DFT results

Q: What does r2SCAN+rVV10 give for Ba₆Sb₃P (P2₁/c)?
A: The CBM effective mass is 0.34 m_0.

Task: estimate the r²SCAN result for Th₃Ge₂ (P4/mbm).
Answer: shear modulus G 46.9 GPa, Young's modulus 119 GPa, ν 0.27, mass density 10.5 g/cc, bulk modulus under hydrostatic loading 86.6 GPa and universal anisotropy index A^U 0.36
Experiment gives it a density of 10.54 g/cm³ (Th3Si2 type, X-ray).

Q: What does r²SCAN give for GaAgSr₄ (C2/c)?
A: The V_zz(Ag) is 6.06 ×10²¹ V/m², the (V_xx − V_yy)/V_zz at the Ag site is 0.15, the V_zz(Ga) is 5.25 ×10²¹ V/m², the (V_xx − V_yy)/V_zz at the Ga site is 0.42, the magnitude of e²qQ/h at the Ga site is 21.7 MHz and the frequency of the uppermost Ga NQR line is 11.2 MHz.

Task: estimate the r²SCAN result for In₅Co₂Zr₂Hf₂ (P2/m).
Answer: stiffness coefficient c11 171 GPa, stiffness coefficient c12 59.9 GPa, stiffness coefficient c13 60.6 GPa, stiffness coefficient c22 176 GPa, stiffness coefficient c23 72.3 GPa and stiffness coefficient c33 189 GPa

Q: What does r²SCAN give for RuMoTi₂ (P4/mmm)?
A: The mean atoms-in-molecules (AIM) basin volume for Ti is 9.8 Å^3, the mean atoms-in-molecules (AIM) basin volume for Mo is 20.2 Å^3 and the mean atoms-in-molecules (AIM) basin volume for Ru is 20.4 Å^3.

Task: estimate the r²SCAN result for ScW2Al4 (I4/mmm).
Answer: V_zz(Sc) 0.36 ×10²¹ V/m², (V_xx − V_yy)/V_zz at the Sc site 0.00, magnitude of e²qQ/h at the Sc site 1.91 MHz, frequency of the uppermost Sc NQR line 0.410 MHz, V_zz(W) -35.5 ×10²¹ V/m² and (V_xx − V_yy)/V_zz at the W site 0.00

Q: What does r²SCAN give for Ti2Ir5Si (Pbam)?
A: The Ti 3d PDOS per atom integrated over occupied states is 2.8, the normalized first moment of the occupied Ti 3d projected density of states about E_F is -3.42 eV, the Ir 5d PDOS per atom integrated over occupied states is 8.0, the normalized first moment of the occupied Ir 5d projected density of states about E_F is -3.77 eV, the Si 3p PDOS per atom integrated over occupied states is 2.9 and the normalized first moment of the occupied Si 3p projected density of states about E_F is -5.38 eV.

Q: What does r²SCAN give for SnAuCe (P6₃/mmc)?
A: The DOS at E_F is 0.24 per eV per atom.